DFT results

compound; symmetry; case; functional; remark; result; experiment
F-43m ZnS(100) on Amm2 BaTiO3(010); -; -; r2SCAN+rVV10 with HSE06 band edges; -; "valence band offset E_v(ZnS) − E_v(BaTiO3) 1.62 eV; conduction band offset E_c(ZnS) − E_c(BaTiO3) 1.51 eV"; -
HfNCl/PtTeSe van der Waals heterostructure; -; -; r2SCAN+rVV10; -; "binding energy between the layers 12.9 meV Å⁻²; interlayer distance d 3.45 Å; interface dipole barrier -0.105 eV"; -
Sr4P2O(110) with a Ru5Si3(010) overlayer; -; -; r2SCAN+rVV10; -; "shortest nearest-neighbor distance across the interface 1.77 Å; potential step due to the interface dipole 3.06 eV"; -
ThTaN3; Pnma; -; r2SCAN meta-GGA; -; K_0 257 GPa; -
I41/amd ZrSiO4(110) on P42/mnm FeF2(101); -; -; r2SCAN+rVV10 with HSE06 band edges; -; "valence band offset E_v(ZrSiO4) − E_v(FeF2) -2.42 eV; conduction band offset E_c(ZrSiO4) − E_c(FeF2) 0.359 eV"; -
MoS2/WSe2 van der Waals heterostructure; -; -; HSE06 with r2SCAN's spin-orbit shift; -; "calculated bandgap of WSe2 1.72 eV; calculated bandgap of MoS2 2.07 eV"; -
ScSb(100) on a RbDyS2(0001) substrate; -; -; r2SCAN+rVV10 with HSE06 band edges; "this method failed a lab check: a barrier's change between two metals on one substrate; 4f levels left out"; "electron barrier height 2.88 eV; hole barrier height 0.264 eV"; -
PbGa2O4; Ama2, #40; -; r2SCAN meta-GGA; -; "shear modulus of elasticity 34 GPa; modulus of elasticity 87 GPa"; -
TiPtGe(100) with a BaCu2O2(001) overlayer; -; -; r2SCAN+rVV10; -; "work per unit area to separate the interface into two free surfaces 2.22 J/m^2; shortest nearest-neighbor distance across the interface 1.94 Å; potential step due to the interface dipole -2.53 eV"; -
TbHg(100) on a LiNbO3(11-20) substrate; -; -; r2SCAN+rVV10 with HSE06 band edges; "this method failed a lab check: a barrier's change between two metals on one substrate; 4f levels left out"; "electron barrier height 0.460 eV; hole barrier height 4.58 eV"; -
CdS(000-1) with a Pt overlayer; -; -; r2SCAN meta-GGA; -; energy per unit interface area 0.858 J/m^2; -
GeBi2Te4/BiTeCl van der Waals heterostructure; -; -; r2SCAN+rVV10; unreliable, as it has next to no gap; "binding energy between the layers 10.9 meV Å⁻²; interlayer distance d 3.44 Å; interface dipole barrier -0.0665 eV"; -
Si3Ge(110) [diamond structure (100)] with a Zr(0001) overlayer; -; -; r2SCAN+rVV10; this method failed a lab check: work of separation; work per unit area to separate the interface into two free surfaces 3.42 J/m^2; -
Mo0.25W0.75Te2/PtSeS van der Waals heterostructure; -; -; r2SCAN+rVV10 with HSE06 band edges; this method failed a lab check: barrier for holes; valence band offset E_v(PtSeS) − E_v(Mo0.25W0.75Te2) -1.73 eV; -
MgBr2(0001) with a GeAsSe(001) overlayer; -; -; r2SCAN+rVV10; -; "work per unit area to separate the interface into two free surfaces 0.190 J/m^2; shortest nearest-neighbor distance across the interface 3.70 Å; potential step due to the interface dipole 0.0746 eV"; -
Co; Fm-3m, #225; (211)-oriented surface; r2SCAN meta-GGA; -; electron work function 4.6 eV; Co (fcc, Fm-3m): work function 5 eV
PbTe(100)/In2O3(100) interface; -; -; r2SCAN+rVV10 with HSE06 band edges; -; "valence band offset E_v(PbTe) − E_v(In2O3) 2.66 eV; conduction band offset E_c(PbTe) − E_c(In2O3) 0.447 eV"; -
Sb2Te3/ZrSeS van der Waals heterostructure; -; -; r2SCAN+rVV10 with HSE06 band edges; this method failed a lab check: barrier for holes; valence band offset E_v(ZrSeS) − E_v(Sb2Te3) -0.935 eV; -
Pmn21 Cu3AsS4(010) on I4/mmm XeF2(110); -; -; r2SCAN+rVV10; -; "work per unit area to separate the interface into two free surfaces 0.231 J/m^2; shortest nearest-neighbor distance across the interface 2.19 Å; potential step due to the interface dipole 0.204 eV"; -
SrZnO2(101) with an Au(100) overlayer, coincidence cell 2; -; -; r2SCAN+rVV10; -; "shortest nearest-neighbor distance across the interface 2.32 Å; potential step due to the interface dipole 1.24 eV"; -
KBiF4; P4/mmm; -; r2SCAN meta-GGA; -; "epitaxial strain on silicon (001) at the optimal symmetry-conserving lattice match 3.3 %; MCIA on the silicon (001) substrate for mismatch up to 2% 148 Å²; ε_misfit for the best simple lattice match to Si(001) without symmetry breaking 3.3 %; lattice mismatch strain with Si(001) at the best simple match 3.3 %"; -
AlOF; Pnma, #62; -; r2SCAN meta-GGA; -; lattice mismatch strain with Ge(001) at the best simple match 10.8 %; -
YPd3(100) on a Cu2ZnGeTe4(001) substrate; -; -; r2SCAN+rVV10 with HSE06 band edges; this method failed a lab check: a barrier's change between two metals on one substrate; "electron barrier height 0.0870 eV; hole barrier height 0.302 eV"; -
Pd(111) contact to 1L BiOCl; -; -; r2SCAN+rVV10; -; "unrelaxed work of separation W_sep 0.600 J/m^2; monolayer–substrate separation 2.50 Å; work function Φ of the contact 5.34 eV; change in E_vac after adding the 2D layer -0.618 eV"; -
Ti-terminated CaTiO3(010) (orthorhombic perovskite type) covered by Cu(111); -; -; r2SCAN+rVV10; this method failed a lab check: a work of adhesion's change between two substrates; "reversible work per unit area to separate the interface into two free surfaces 1.16 J/m^2; W_adh (upper limit 2 × metal surface energy) 1.16 J/m^2; contact angle 112 deg"; -
KH(100)/CaF2(111) interface; -; -; r2SCAN+rVV10 with HSE06 band edges; -; "valence band offset E_v(KH) − E_v(CaF2) 4.93 eV; conduction band offset E_c(KH) − E_c(CaF2) -0.0583 eV"; -
GaSe(0001) [P63/mmc] with a hexagonal La(0001) overlayer; -; -; r2SCAN+rVV10; -; "shortest nearest-neighbor distance across the interface 3.04 Å; potential step due to the interface dipole -2.05 eV"; -
CoHf–a-ZrO2 interface; -; -; r2SCAN with HSE06 band edges; "a learned potential made the glass; doubtful"; hole barrier height 4.08 eV; -
SrMg2As2(0001) with a Ga2AsP(100) [zincblende (110)] overlayer; -; -; r2SCAN+rVV10; -; "work per unit area to separate the interface into two free surfaces 0.851 J/m^2; shortest nearest-neighbor distance across the interface 2.45 Å; potential step due to the interface dipole 1.43 eV"; -
La8Pb5Ge; I-4, #82; -; r2SCAN meta-GGA; -; K_0 47 GPa; -
CuAl2(101) with a LuS(100) overlayer; -; -; r2SCAN+rVV10; -; "work per unit area to separate the interface into two free surfaces 1.52 J/m^2; shortest nearest-neighbor distance across the interface 2.69 Å; contact potential -2.28 eV"; -
InOBr on arsenene; -; -; HSE06 with r2SCAN's spin-orbit shift; -; "calculated bandgap of arsenene 2.12 eV; calculated bandgap of InOBr 3.65 eV"; -